[r2SCAN] HfZrB₄ (P6/mmm, no. 191): intrinsic resistivity at 300 K = 5.2 μΩ·cm
[PBEsol] TiNbSiC (P63mc): intrinsic resistivity at 300 K = 15.3 μΩ·cm
[r2SCAN] TaNbGe (Fmmm, no. 69): intrinsic resistivity at 300 K = 66.1 μΩ·cm
[PBEsol] PtZnAg₂ (P6̄m2, no. 187): intrinsic resistivity at 300 K = 5.2 μΩ·cm
[PBEsol] Y₂ZnAl (P4/mmm, no. 123) (remark: doubtful: two programs disagree under PBEsol): intrinsic resistivity at 300 K = 39.2 μΩ·cm
[PBEsol] WNi₃Zn₂ (P4/mmm, no. 123): intrinsic resistivity at 300 K = 11.6 μΩ·cm
[r2SCAN] ZrTa₅Pt₂ (P4̄m2, no. 115): intrinsic resistivity at 300 K = 112.2 μΩ·cm
[PBEsol] Nb4GaSiN2 (P-6m2): intrinsic resistivity at 300 K = 32.6 μΩ·cm
[PBEsol] LaNi4Zn2 (I4/mmm): intrinsic resistivity at 300 K = 26.0 μΩ·cm
[PBEsol] WPd₂Ag (P4/mmm, no. 123): intrinsic resistivity at 300 K = 9.3 μΩ·cm
[PBEsol] LaRhP (I41md): intrinsic resistivity at 300 K = 82.4 μΩ·cm
[PBEsol] TiIr₂In (I4/mmm, no. 139): intrinsic resistivity at 300 K = 10.8 μΩ·cm